Computed values

r2SCAN meta-GGA gives wurtzite Al0.75Sc0.25N with 16.7% Y on the cation sublattice (biaxially strained (+3%) (0001) film, single Al28Sc12Y8N48 SQS, coherent polarization reversal through the layered hexagonal phase) (remark: not checked against measurements) a ferroelectric switching barrier of 109.3 meV per formula unit and an energy difference between the reversed and initial states at fixed dopant positions of 1.9 meV per formula unit.
scalar-relativistic PBE0 gives an isolated pair of neutral N and Rh atoms (lowest electronic state found, head-on collision, by centre-of-mass energy) (remark: not checked against measurements) a minimum approach distance at an energy of 1 eV of 1.294 Å, a minimum approach distance at an energy of 3 eV of 1.246 Å, a minimum approach distance at an energy of 10 eV of 1.140 Å, a minimum approach distance at an energy of 30 eV of 0.995 Å, a minimum approach distance at an energy of 100 eV of 0.805 Å and a minimum approach distance at an energy of 300 eV of 0.628 Å.
RPBE//rev-vdW-DF2 gives the reaction CH3O* + NH3* → CH3OH* + NH2* on N-terminated ε-TaN(10-11) an activation energy Ea (reference: reactants adsorbed separately) of 1.28 eV.
HSE06 hybrid DFT predicts that one N atom replacing one O atom in amorphous In-Ga-Zn oxide (In:Ga:Zn atomic ratio 5:1:3) (O site originally coordinated by Zn (1.99 Å) and two In (2.05 and 2.09 Å)) (remark: a learned potential made the glass; not checked against measurements, and a related check on crystals missed; a single hole may be bound too weakly; one site in one model) has a donor ionization energy (+1/0) of 1.15 eV, a transition level ε(0/−1) measured down from the CBM of -0.12 eV, a transition level ε(+1/0) measured from the VBM of 0.95 eV and an acceptor ionization energy (0/−1) of 2.22 eV.
HSE06-D3//r²SCAN+rVV10 predicts that Si(nPr)(OMe)3 adsorbed on amorphous SiO2 with 4.1 OH per nm² (coverage 0.69 per nm², intact) (remark: the same calculation in r2SCAN+rVV10 missed its lab check; one small patch, and a learned potential made the glass; the surface is metastable, as it has a lower form) has an adsorption energy (negative if bound) of -1.54 eV.
r²SCAN+rVV10 predicts that N2H4 on W(110) precovered with 0.5 ML O in threefold hollow sites, (2×1) cell (molecular adsorbate, areal density 0.88 nm⁻²) has a Bader charge on the adsorbate (net, positive for electron loss) of 0.18 e and a change in surface work function due to the adsorbate of -1.36 eV.
r²SCAN+rVV10 gives the reaction N-Hf(NMe2)3* + NH3 + NH3 → N-Hf(NH2)(NMe2)2* + HNMe2 + NH3 (co-reactant's ligand exchange; following N-H* + Hf(NMe2)4 → N-Hf(NMe2)3* + HNMe2; the grafted Hf is bonded to one NH and one NH2 of the surface) on NH2/NH-terminated β-Si3N4(0001) (6.0 NH2 nm⁻², 6.0 NH nm⁻²) (periodic surface cell, 1.50 nm²) (remark: this method missed its lab check on barriers) a transition-state energy relative to the adsorbed state of 1.10 eV, a TS energy vs. separated reactants of -0.02 eV, an activation energy of the reverse reaction starting from the adsorbed products of 0.52 eV and an overall activation energy, largest rise from any state to a later one, with desorption included of 1.30 eV.
optB88-vdW//rev-vdW-DF2 predicts that the reaction H2* → 2 H* on Ru(0001) precovered with 1.3 cymene per nm² (1.59 nm² cell, cymene: p-cymene) (remark: the same calculation in rev-vdW-DF2 missed its lab check on clean surfaces' barriers; an adsorbed state may be short-lived; the top lies below the separated reactants or products) has an Ea from the adsorbed reactant of -0.03 eV.
B2GP-PLYP-D3(BJ)//ωB97X-D3(BJ) gives the gas-phase ion-pair formation e⁻ + GaMe(OAc) → Ga(OAc)⁺ + CH3⁻ + e⁻ (remark: not checked against measurements) a thermochemical onset at 0 K of 9.98 eV.
PBE0-D3(BJ)//ωB97X-D3(BJ) predicts that the gas-phase dissociative electron attachment e⁻ + MoCp2(OMe) → MoCp(OMe) + Cp⁻ (remark: not checked against measurements) has a thermochemical onset at 0 K of 1.37 eV.
LAK on r²SCAN geometries gives an O atom (bonded to 2 Ga and 1 Zn; 2.76 Å from the defect) at interstitial H (charge -1; as a hydroxyl; nearest metals Ga at 2.3 Å, Ga at 2.4 Å, Ga at 3.0 Å, Ga at 3.0 Å and Ga at 3.1 Å) in InGaZnO4 (amorphous, low density, 5.53 g/cm³) (remark: such values missed their lab check; a learned potential made the glass; metals trap two of the electrons, and in HSE06 such forms are almost never as stable as charge +1; includes a lasting rearrangement of the glass) a C_Q(¹⁷O) of 5.05 MHz.
ωB97X-D3(BJ) predicts that gaseous TaCl3(NH2)⁻ (singlet, anion of: amidotrichlorotantalum) has a largest angle subtended at Ta by Cl and N of 179 °.
DFT (PBEsol) gives As diffusion along the Σ9 (221)[1-10] symmetric tilt grain boundary in fcc Cu (remark: the same calculation in r2SCAN missed its lab check) an energy difference between substitutional As and the most stable state of As there of 0.00 eV, an E(As_Cu + V_Cu pair) − E(most stable As state there) of 0.51 eV and a relative energy of the As interstitial or interstitialcy, referenced to the most stable As state there of 0.96 eV.
r2SCAN meta-GGA gives a substitutional nitrogen impurity (N_O) in an amorphous oxide of In and Ga in the atomic ratio 1:1 (at an O site originally bonded to Ga at 1.82 Å, In at 2.03 Å, Ga at 2.11 Å, Fermi level at the conduction band minimum, against ½N2 and ½O2) (remark: a learned potential made the glass; not checked against measurements, and a related check on crystals missed; a single hole may be bound too weakly; one site in one model; includes a lasting rearrangement of the glass) a formation energy at charge 0 of 4.54 eV.
RPBE//r²SCAN+rVV10 gives the reaction In* + 3 F* + HCl(g) → In vacancy + InF2Cl(g) + HF(g) at a top In atom (originally bonded to 6 F) on (01-12) facet of InF3 (1.17 nm^2 surface supercell) (remark: r2SCAN+rVV10 missed its lab check on which materials etch) an energy of the overall reaction per atom removed of 2.74 eV.
ωB97M-V/SMD//B3LYP-D4 gives the aqueous cleavage of the Si-Ge bond of Si(OSiH3)2(GeH3)-GeH3 (a cluster model of SiGe under its native oxide) by F⁻ (microsolvated by 3 extra waters, 1 mol/L etchant, associative route, not the most favorable path found) (remark: this method missed its lab check; ωB97M-V's barriers for Ge and SiGe are far above those from measured etch rates) a Gibbs free energy barrier at 25 °C (largest rise from the reactants or any preceding minimum) of 52.8 kJ mol⁻¹.
ωB97M-V/SMD//B3LYP-D4 with no outer waters and a literature proton hydration energy predicts that the aqueous equilibrium [InF2(H2O)4]⁺ ⇌ [InF2(OH)(H2O)3] + H⁺ (remark: this method missed its lab check; the method's mean absolute error on like measurements is 4.1 log units; a structure keeps a stray imaginary mode) has an ionisation constant pKa at 25 °C of 2.6 and a standard Gibbs free energy change for the reaction at 25 °C of 14.8 kJ mol⁻¹.
HSE06 on r²SCAN geometries predicts that an O atom (bonded to 3 Ga; 2.62 Å from the defect) at an O vacancy holding two H (charge 0; as two H on metals; the missing O was bonded to 3 Ga; nearest metals Ga at 2.0 Å, Ga at 2.0 Å, Ga at 2.5 Å, Ga at 3.2 Å and Ga at 3.6 Å) in In-Ga-O in the amorphous phase (In:Ga at. ratio 1:5) (remark: such values missed their lab check; a learned potential made the glass; the sign means little, as η is near 1) has a C_Q(¹⁷O) of 3.94 MHz.
PBEsol on r²SCAN geometries gives Sn_i migration in zirconium(III) nitride (space group Fm-3m, No. 225) (remark: not checked against measurements) an activation energy for migration in three dimensions of 3.01 eV, an E_sol of Sn at the highest saddle point (μ_Sn = E_bulk) of 15.33 eV, a relative energy of the true interstitial configuration, referenced to the most stable configuration with the atom on a host site of 2.64 eV and a direct interstitial hopping barrier (no intermediate substitutional configuration) of 0.39 eV.
rev-vdW-DF2 predicts that SiI3OH(ads) → SiI2OH(ads) + I(ads) on Si-terminated tetragonal MoSi2(112) has a Si-I separation at the saddle point for the dissociating bond of 2.85 Å, an imaginary frequency of the transition state (magnitude, rigid slab) of 34 cm^-1, a net Bader charge on the adsorbate in the activated complex of -0.34 e and a zero-point energy correction to the forward activation energy of -0.03 eV.
HSE06 on r²SCAN geometries predicts that an In atom (neighbours O at 2.07, 2.11, 2.13, 2.17, 2.19 and 2.47 Å; nearest metal In at 3.23 Å; 5.08 Å from the defect) at an O vacancy holding one H (charge 0; as H on metal; the missing O was bonded to 3 In and 1 Zn; nearest metals In at 1.9 Å, Ga at 1.9 Å, In at 2.5 Å, In at 3.0 Å and Zn at 3.0 Å) in amorphous multicomponent oxide with In, Ga and Zn cations in a mole ratio of 4:1:1 (remark: a learned potential made the glass; the structure isn't a minimum in HSE06; it may ionize in a larger cell; this form is never the stable one in HSE06) has a s-orbital spin population in the atom's PAW sphere of 0.001 electrons, a p spin population ρp inside the atom's PAW sphere of 0.000 electrons and a d component of the site-projected spin magnetisation (PAW sphere) of 0.000 electrons.
transition-state theory on r²SCAN+rVV10 gives the reaction O-H* + MoCp2H2 → O-MoH(C5H5)2* + H2 (MoCp2H2 = bis(cyclopentadienyl)dihydridomolybdenum) on amorphous Al2O3 with 7.2×10¹⁴ OH/cm² (in-plane cell area 1.11 nm², pressure of the gas 10 Pa) (remark: this method missed its lab check on sticking probabilities; one patch of a glass that a learned potential made; the slab has a lower form; with estimated vibrations) a log₁₀ of the net reaction rate per surface site (s⁻¹) at 150 °C, side reactions ignored of -17.7, a log₁₀ of the net reaction rate per surface site (s⁻¹) at 250 °C, side reactions ignored of -14.4, a log₁₀ of the net reaction rate per surface site (s⁻¹) at 350 °C, side reactions ignored of -12.2 and a log₁₀ of the net reaction rate per surface site (s⁻¹) at 450 °C, side reactions ignored of -10.6.
optB88-vdW on rev-vdW-DF2 geometries gives an ordered monolayer of the carboxylic acid C3H6O2 (R-COOH → RCOO* + H*, R = ethyl, H* on a surface anion) on bare (111)-oriented Cu2O surface (3.23 × 10¹⁴ molecules/cm², 1 per cell) (remark: not checked against measurements; a non-stoichiometric surface may be more stable; protons moved, so the layer isn't quite the equation's product; includes a rearrangement of the surface) an energy change per molecule on reaction of the gas with the uncoated surface (negative if energy is released) of -1.81 eV.
scalar-relativistic r²SCAN gives the S–Cr pair (neutral atoms, isolated) (lowest electronic state found, interaction energy divided by the bare nuclear Coulomb repulsion) (remark: not checked against measurements) a screening function at an interatomic distance of 0.5 Å of 0.0727, a screening function at an interatomic distance of 0.6 Å of 0.0514, a screening function at an interatomic distance of 0.7 Å of 0.0368, a screening function at an interatomic distance of 0.8 Å of 0.0251, a screening function at an interatomic distance of 0.9 Å of 0.0169 and a screening function at an interatomic distance of 1 Å of 0.0115.
rev-vdW-DF2 predicts that lone sodium atom on a free-standing one-layer 1H-NbS2 membrane with one vacant S column (two S atoms missing) (initial adsorption site, periodic layer of 46 atoms per supercell) has a work function of the atom-bearing side of 5.19 eV.
rev-vdW-DF2//r²SCAN+rVV10 gives AlCl3 on GaN(0001), top Ga atoms three-quarters NH2-terminated and one-quarter NH3-terminated (molecular adsorbate, areal density 0.95 nm⁻²) (remark: not checked against measurements; the slab has an unscreened polarization field; counts from the monomer, though the vapour can be largely dimers) an adsorption energy (negative if bound) of -1.65 eV.
B2GP-PLYP-D3(BJ)//ωB97X-D3(BJ) gives the gas-phase dissociation Rh(Me-amd)(C2H4) → Rh(Me-amd) + C2H4 (Me-amd: N,N'-dimethylacetamidinato) (remark: not checked against measurements; a ground state's spin is unsure; spin-contaminated) a bond dissociation energy at 0 K of 2.25 eV.
r²SCAN-D4//ωB97X-D3(BJ) gives gaseous NH2Cl (name: chloroamine) (remark: not checked against measurements) an adiabatic ionization potential of 9.38 eV, an adiabatic electron affinity (AEA) with the anion as a loose complex of fragments of 1.59 eV and a vertical detachment energy of the anion (weakly bound fragments) of 3.92 eV.
B3LYP-D4/C-PCM predicts that the third transition state in the aqueous cleavage of the Si-F bond of Si(OH)3-F by water (helped by F⁻) (3 further explicit waters, etchant at 1 mol/L, associative path; at this point: Si-F breaks and H transfer) has a distance between the central Si and the leaving F of 2.176 Å and a magnitude of the imaginary frequency ν‡ of 188 cm^-1.
r²SCAN molecular dynamics gives the recoil ejection of SiF2 from the surface of fluorine-modified silicon (100) (starting surface: clean, p(2×2) asymmetric dimers, amount added: 8.5 atoms/nm²) (SiF2 with 2 Si-Si bonds to the surface given 5.12 eV of translational energy straight out along the normal, its Si starting 1.49 Å under the highest atom, single run in a 1.18 nm² cell at 0 K) (remark: may be off, as the trajectory didn't conserve energy well) a net rise of the SiF2 over the first 14.58 fs of 0.55 Å, a net rise of the SiF2 over the first 29.42 fs of 1.02 Å, a net rise of the SiF2 over the first 50.17 fs of 1.50 Å, a net rise of the SiF2 over the first 262.66 fs of 2.00 Å, a net rise of the SiF2 over the first 377.07 fs of 2.52 Å and a net rise of the SiF2 over the first 465.34 fs of 3.02 Å.
RPBE//rev-vdW-DF2 gives OH adsorbed on Si-terminated TaSi2(10-12) (remark: the same calculation in rev-vdW-DF2 missed its lab check) a formation energy ΔEf with respect to gaseous H2O and H2 of -0.68 eV.
r²SCAN+rVV10 predicts that a free-standing (110) slab of tetragonal (P42/nmc) ZrO2 with 6 cation layers (-1.5% biaxially strained bare slab, indexed to a 3.6 × 3.6 × 5.2 Å cell) (remark: not checked against measurements; it may have no barrier to the lower form; only metastable) has an effective CN in cation plane 1, numbered from the surface inward and averaged over both faces of 4.9, an effective CN in cation plane 2, numbered from the surface inward and averaged over both faces of 6.5 and an effective CN in cation plane 3, numbered from the surface inward and averaged over both faces of 6.8.